Compound	Space group	System	Functional	Remark	Result
Mg2ZrNi9	#166	-	vdW-DF2	doubtful	near-EF spin polarization -4.08 %; largest local spin magnetic moment μ_spin 0.068 Bohr magnetons
Ba3Cr2O8	#166	Ca dopant on a Ba site (Ca(Ba)) (6-fold site), 1 in 6	DFT-r2SCAN	-	near-EF spin polarization 99.77 %; M_tot per cell 4 Bohr magnetons; largest local spin magnetic moment μ_spin 0.806 Bohr magnetons
zeta′-Au5Sn	-	vanadium dopant on a Sn site, 1 in 4	DFT-r2SCAN	-	near-EF spin polarization 22.56 %
TaMoSe3Te	#25	Fe dopant on a Mo site (Fe(Mo)) (next to 4 Se and 2 Te), 12.5% Fe	DFT-HSE06	-	near-EF spin polarization 5.00 %; M_tot per cell 2.081 Bohr magnetons; largest local spin magnetic moment μ_spin 2.966 Bohr magnetons
L12 FePd3	#221	(311) facet, 5.8 Å film	DFT-r2SCAN	doubtful	near-EF spin polarization -45.28 %
Mn2Ga5	#127	(100) facet, 4.3 Å film	BEEF-vdW	doubtful	near-EF spin polarization -22.38 %
GdTe3	-	Br dopant on a Te site (Br(Te)) (6-fold site) in a sheet, 1 in 24	DFT-r2SCAN	doubtful	near-EF spin polarization 3.16 %
Heusler FeCo2Ge	-	Mg dopant on a Co site (Mg(Co)), 1 in 16	DFT-r2SCAN	doubtful	near-EF spin polarization -5.58 %
Mo4GaS8	F-43m	Se substituting for S (3-fold site), 3.12% Se	DFT-PBEsol	-	near-EF spin polarization -3.05 %; M_tot per cell 1.246 Bohr magnetons; largest local spin magnetic moment μ_spin 0.061 Bohr magnetons
Yb2MnSe4	#227	neutral Mn antisite on the Yb site (Mn(Yb)), 28-atom cell	DFT-PBEsol	-	near-EF spin polarization 60.90 %; largest local spin magnetic moment μ_spin 3.841 Bohr magnetons
Co2Ni	#141	(001) facet, 10.3 Å film	DFT-r2SCAN	doubtful	near-EF spin polarization -66.77 %
Co3Ni	#221	(111) facet, 8.0 Å film	mBEEF	doubtful	near-EF spin polarization -72.58 %
Mg4CeNdSi4	#139	-	DFT-PBEsol	-	near-EF spin polarization 58.14 %; largest local spin magnetic moment μ_spin 3.269 Bohr magnetons
MnFeBr4	#166	neutral vacancy on the Br sublattice (V(Br)) (next to 3 Fe), 24-atom cell	DFT (LDA)	-	near-EF spin polarization -99.99 %; M_tot per cell 35 Bohr magnetons; largest local spin magnetic moment μ_spin 4.753 Bohr magnetons
Co2ZnGe	#123	Ni dopant on a Co site (Ni(Co)), 1 in 16	BEEF-vdW	-	near-EF spin polarization 10.66 %; M_tot per cell 3.554 Bohr magnetons; largest local spin magnetic moment μ_spin 0.352 Bohr magnetons
CaCo4P2	#136	neutral vacancy on the P sublattice (V(P)), 28-atom cell	DFT-HSE06	-	near-EF spin polarization 8.62 %; largest local spin magnetic moment μ_spin 2.049 Bohr magnetons
Ni5Cu	#123	(110) facet, 3.5 Å film	DFT-r2SCAN	doubtful	near-EF spin polarization -68.29 %
Sc2Pt9Ni	#123	Ti dopant on a Sc site (Ti(Sc)), 1 in 4	DFT-r2SCAN	doubtful	near-EF spin polarization -13.82 %; M_tot per cell 3.983 Bohr magnetons; largest local spin magnetic moment μ_spin 1.086 Bohr magnetons
double perovskite Ba2TmNbO6	-	-	DFT-HSE06	-	near-EF spin polarization -100 %; largest local spin magnetic moment μ_spin 1.942 Bohr magnetons
FeNiSnO4	#74	Cu dopant on a Fe site (Cu(Fe)), 1 in 4	r2SCAN+rVV10	-	near-EF spin polarization -61.28 %; M_tot per cell 5.016 Bohr magnetons; largest local spin magnetic moment μ_spin 3.553 Bohr magnetons
Pd9NiIn2	P4/mmm	-	DFT (LDA)	doubtful	near-EF spin polarization -5.61 %; largest local spin magnetic moment μ_spin 0.203 Bohr magnetons
RuNiCu2	#160	(11-20) facet, 6.4 Å film	HSE03	-	near-EF spin polarization -20.32 %; largest local spin magnetic moment μ_spin 1.180 Bohr magnetons
MnCoPtAl	#216	(110) facet, 4.2 Å film	GAM	doubtful	near-EF spin polarization -53.43 %
Cd7ZnO8	#123	Cu dopant on a Cd site (Cu(Cd)) (site 3 of 4), 1 in 14	DFT-r2SCAN	-	near-EF spin polarization -59.37 %